DFT results

Within r2SCAN+rVV10, an isolated slab with 5 metal-atom layers built from bulk ferroelectric Pca21 ZrO$_2$ in the (111) orientation (polar c direction, ε$_∥$ = -1.5% (biaxial), both faces bare) (remark: the same calculation in HSE06 missed its lab check; the k-mesh can miss a band edge) is found to have an IE from the bulk valence band edge (P⁺ face) of 6.35 eV and a bulk-referenced ionization potential of the negatively polarized surface of 8.31 eV.
Within ωB97X-D3(BJ), gaseous GaMe2(tBu)⁻ (doublet, anion of: (tert-butyl)dimethylgallium) (remark: the ion is at best metastable) is found to have a shortest central atom–ligand distance d(Ga–C) of 2.038 Å, a center-to-ligand d$_{max}$(Ga–C) of 2.062 Å, a smallest angle subtended at gallium by two bonded carbon atoms of 109 degrees and a largest ∠C–Ga–C of 110 degrees.
Within HSE06 on r2SCAN geometries, an O atom (bonded to 2 In, 1 Ga and 1 Zn; 3.61 Å from the defect) at interstitial H (charge -1; as a hydroxyl; nearest metals Ga at 2.4 Å, In at 2.5 Å, Ga at 2.8 Å, Ga at 2.9 Å and In at 3.0 Å) in a-In–Ga–Zn–O with cation ratio In:Ga:Zn = 1:2:1 (remark: such values missed their lab check; a learned potential made the glass; it may ionize in a larger cell; metals trap two of the electrons, and in HSE06 such forms are almost never as stable as charge +1; includes a lasting rearrangement of the glass) is found to have a C_Q (e²qQ/h) of ¹⁷O of -3.41 MHz.
one extra H2O molecule (intact or dissociated into two OH groups) in amorphous In-Ga-Zn-O (In:Ga:Zn = 4:1:1) (at a site beside a void where it rests at charge 0 as two hydroxyls, with O bonded to Ga at 1.86 Å, In at 2.19 Å, and O bonded to Zn at 2.10 Å, In at 2.25 Å, In at 2.27 Å) was studied in r2SCAN (remark: a learned potential made the glass; not checked against measurements, and a related check on crystals missed; one site in one model), where its energy of the dissociated state (two OH groups) relative to the molecular state equals -0.48 eV.
The reaction Si-C + H2O → Si-OH + H-C of one molecule with one Si-C bond in amorphous SiBCN (hydrogen content 8 at.%, cell composition Si$_{28}$B$_{24}$N$_{54}$C$_8$H$_{10}$) (3 typical bonds, averaged) was studied in r2SCAN on r2SCAN+rVV10 geometries (remark: barely checked against measurements; the glass is a bond-switching model; this glass's gap and easiest reactions may be those of defects; probably about 0.2 eV too low, to judge by coupled cluster on molecules; many such bonds gave no path; at some sites the attacked bond doesn't fully break), where its relative TS energy ΔE$_{TS}$ (w.r.t. the gas-phase reactant and guest-free glass) equals 3.06 eV and its activation energy E$_a$ from the lowest-energy pre-reaction state at the bond equals 1.91 eV.
Within ωB97M-V/SMD//B3LYP-D4, the Si-Ge bond-breaking step in wet etching of SiGe (modeled by the SiF$_3$-GeH$_3$ cluster) by liquid water (in neat water with 3 additional explicit waters, associative route) (remark: this method missed its lab check; ωB97M-V's barriers for Ge and SiGe are far above those from measured etch rates) is found to have a Gibbs free energy of activation ΔG‡ at 25 °C for the greatest climb from the reactants or any previously reached minimum of 76.2 kJ/mol and a log10 of the Eyring rate constant per bond (s⁻¹) in pure water at 25 °C of -0.6.
the reaction Co(Cp)* → Co(cyclo[CCHCHCHCH])* + H* on Al/Co-terminated CoAl(110) was studied in harmonic transition-state theory on optB88-vdW//rev-vdW-DF2 (remark: the same calculation in rev-vdW-DF2 missed its lab check on barriers), where its log10(k$_1$/s⁻¹), forward step, T = 200 °C equals 1.0, its log10(k$_1$/s⁻¹), forward step, T = 300 °C equals 2.9, its log10(k$_1$/s⁻¹), forward step, T = 400 °C equals 4.3 and its log10 of the backward rate constant in site⁻¹ s⁻¹ at 300 °C and unit coverages equals 6.6.
An O atom (bonded to 3 Ga at 1.85 to 1.98 Å) in amorphous InGaZnO4 (cooled at 270 K/ps) (defect-free, quenched sample 6) was studied in r2SCAN with semicore states (remark: such values missed their lab check; a learned potential made the glass), where its C_Q (e²qQ/h) of ¹⁷O equals 4.83 MHz.
Within HSE06 (relaxed in HSE06), single hydrogen atom at an oxygen vacancy site in amorphous In-Ga-Zn oxide, cation ratio In:Ga:Zn = 1:4:1 (Fermi energy set to the CBM, with respect to ½O$_2$ and ½H$_2$) (remark: a learned potential made the glass; not checked against measurements; some of its traps are shallow in r2SCAN, and may ionise in a larger cell) is found to have a standard deviation of the formation energy over sites, charge state -1 of 0.41 eV.
Within HSE06-D3(BJ)//r2SCAN+rVV10, the etch step (*N)2SiF2 + HF(g) + NH3(g) → (*N)SiF3 + *NH + NH3(g) (HF breaking the Si-N back bond, with NH3 as the proton's relay; once the site has reacted with 1 HF) on amorphous Si$_3$N$_4$ with F and NH surface densities of 4.3 and 4.3 nm⁻², respectively (at the silicon atom that originally has 1.58 and 1.58 Å Si-F bonds and 1.72 and 1.74 Å Si-N bonds, losing the 1.72 Å bond, 1.16 nm² per cell) (remark: not checked against measurements; one patch of a glass that a learned potential made; one site of one small amorphous model; the surface is metastable, as it has a lower form) is found to have a reaction energy ΔE at the most favourable site found (isolated reactants to isolated products) of -1.42 eV.
the perovskite phase of CaSnO$_3$ (stress-free Pnma crystal, a ≤ b ≤ c along the pseudocubic cell edges) was studied in LDA (remark: not checked against measurements), where its mean interoctahedral B–X–B bond angle equals 144.8 degrees and its greatest deviation of any interaxial angle from 90° equals 2.0 degrees.
Within BEEF-vdW on rescaled rev-vdW-DF2 geometries, a layer of atomic H on the Si-terminated IrSi(011) surface (axes b < a < c, 10.2 H atoms/nm²) (remark: the same calculation in rev-vdW-DF2 missed its lab check on pure metals) is found to have a mean adsorption energy per H atom (H taken from gaseous ½ H2, negative if exothermic) of -0.40 eV.
the gas-phase reaction TeCl(NHMe) → TeCl + NHMe was studied in PBE0-D3(BJ), where its initial-state Te-N bond length for the ligand that is lost equals 1.963 Å, its total bond order to the leaving ligand (Wiberg-Mayer analysis) equals 1.03, its relaxed bond force constant k$_{relaxed}$ for the bond that dissociates equals 303 N/m, its Bader charge of the leaving ligand in the reactant equals -0.38 e and its electronic bond dissociation energy without fragment relaxation equals 255 kJ/mol.
Within rev-vdW-DF2//r2SCAN+rVV10, the etch step (*Ge)2SiF2 + HF(g) → (*Ge)SiF3 + *GeH (HF breaking the Si-Ge back bond; once the site has reacted with 1 F2; Ge in place of two of the site's Si neighbours) on silicon (100)-(2×1) with a single fluorine on each dimer atom (lateral cell area of 1.18 nm²) (remark: not checked against measurements) is found to have an adsorption energy E$_{ads}$ prior to reaction, with negative values for exothermic adsorption of -0.28 eV and a reaction energy from the separated reactants to the product of -0.97 eV.
An ordered monolayer of the carboxylic acid C5H10O2 (R-COOH → RCOO* + ½ H2, R = butyl) on clean tantalum (110) surface (5.21 × 10¹⁴ molecules/cm², 2 per cell) was studied in rev-vdW-DF2 (remark: not checked against measurements; a carboxylate has bent over, and binds through its carbon too), where its per-molecule reaction energy ΔE$_r$ (from the uncoated surface and gaseous reactant, ΔE$_r$ < 0 favorable) equals -3.04 eV and its grafting energy per unit area from the vapour onto the ungrafted surface (negative = favourable) equals -15.9 eV/nm².
the gas-phase dissociative electron attachment e⁻ + FeCpCl → FeCp⁻ + Cl was studied in PBE0-D3(BJ)//ωB97X-D3(BJ) (remark: not checked against measurements), where its thermodynamic threshold energy at 0 K equals 4.09 eV.
A surface O atom (bonded to Si, and to W of the adsorbate; 0.1 Å above the adsorbate-free surface's top heavy atom) beside the adsorbed product of the step O-WF5* + H2O → O-WF4(OH)* + HF (earlier: WF6 binds at O-H and loses F as HF) on α-cristobalite SiO$_2$(101) slab with single (Q3) silanols at a coverage of 4.9 nm⁻² (coverage 0.61 × 10¹⁴ cm⁻²) was studied in r2SCAN ΔSCF on r2SCAN+rVV10 geometries (remark: its lab check passed, but had no case like this; the product may have lower forms), where its O 1s BE (vs. E$_{vac}$ of the adsorbate-free surface, one-point calibration to experiment) equals 537.91 eV, its O 1s core-level shift with respect to the substrate line equals -0.06 eV, its O 1s core-level shift excluding final-state screening, relative to the same line of the substrate equals 0.60 eV and its screening component of the substrate-referenced oxygen 1s binding-energy shift equals -0.66 eV.
Within HSE06, an indium dopant on an yttrium site in YAG (Al$_5$Y$_3$O$_{12}$) (remark: this charge state isn't settled) is found to have a minimum In–O interatomic distance in charge state +2 of 2.19 Å, a displacement of In from the lattice site in charge state +2 of 0.33 Å, a minimum In–O interatomic distance in charge state 0 of 2.24 Å, a displacement of In from the lattice site in charge state 0 of 0.00 Å, a minimum In–O interatomic distance in charge state -2 of 2.55 Å and a displacement of In from the lattice site in charge state -2 of 0.00 Å.
The ligand transfer O* + Hacac → O-H* + acac*, which hands acac to a top Al atom (originally bonded to 3 O) on adsorbate-free amorphous Al$_2$O$_3$ (lateral cell area of 1.11 nm²) was studied in ωB97M-V//r2SCAN+rVV10 (remark: not checked against measurements; one patch of a glass that a learned potential made), where its adsorption energy E$_{ads}$ prior to reaction, with negative values for exothermic adsorption equals -1.95 eV, its reaction energy from the separated reactants to the product equals -2.82 eV and its reaction energy (from the separated reactants to the product, in the surface's lowest form found) equals -3.22 eV.
An In atom (neighbours O at 2.10, 2.11, 2.11, 2.14 and 2.28 Å; nearest metal Zn at 3.11 Å; 4.27 Å from the defect) at interstitial H (charge 0; as H on metal; nearest metals Zn at 1.7 Å, In at 2.0 Å, Zn at 3.1 Å, In at 3.2 Å and Ga at 3.3 Å) in a-In–Ga–Zn–O with cation ratio In:Ga:Zn = 2:1:2 was studied in HSE06 on r2SCAN geometries (remark: a learned potential made the glass; the structure isn't a minimum in HSE06; this form is never the stable one in HSE06), where its s contribution to the local spin moment in the PAW sphere equals -0.004 electrons, its p-projected spin density integrated over the atomic PAW sphere equals -0.002 electrons and its d-orbital spin population in the atom's PAW sphere equals 0.001 electrons.
Within r2SCAN+rVV10, HfO$_2$:Zr (P21/c monoclinic, Zr on 50% of cation sites) with the dopants filling neighbouring cation layers in turn, the layers normal to the b axis of the polar phase (unstrained Hf$_{16}$Zr$_{16}$O$_{64}$ supercell) is found to have a Z*(Zr), mean of 5.24 e, a Z*(Hf), mean of 5.20 e and a Z*(O), mean of -2.61 e.
an isolated neutral Li–S atom pair (lowest-lying state found, central collision (b = 0), energy in the centre-of-mass frame) was studied in scalar-relativistic CCSD(T) (remark: not checked against measurements), where its distance of closest approach r$_0$ at E = 3000 eV equals 0.1157 Å.
Within rev-vdW-DF2//r2SCAN+rVV10, the etch reaction HfF4(s) + 3 Hhfac(g) → HfF(hfac)3(g) + 3 HF(g) of HfF$_4$(s) (C2/c) (remark: only r2SCAN+rVV10 has a lab check's verdict) is found to have an overall reaction energy, normalized per atom removed of 1.72 eV.
Si in place of one Mo atom 1.1 Å below the Si-terminated tetragonal MoSi2(112) surface (silicon relaxes away from the ideal site) was studied in BEEF-vdW on rescaled rev-vdW-DF2 geometries (remark: the same calculation in rev-vdW-DF2 missed its lab check on pure metals; a host atom moved far off its site), where its substitutional energy of Si at the Mo site (μ_Si and μ_Mo from the pure solids) equals 3.21 eV and its impurity segregation energy, E(this site) − E(same site type 5.0 Å deep) equals -0.95 eV.